Computed values

r2SCAN run on a-ITO (Sn:In = 68:32) (remark: a learned potential made the glass) finished: εs = 15.8